First-principles data

Crystal; Space group; Case; Method; Atomic volume [Å3/atom]
Al2NAs; P3m1; -; PET-MAD-S 1.6 (machine-learned potential); 15.9
Cd3ZnS3Se; R3m; +1.6% equibiaxial strain in (10-10); PBEsol+D3; 23.5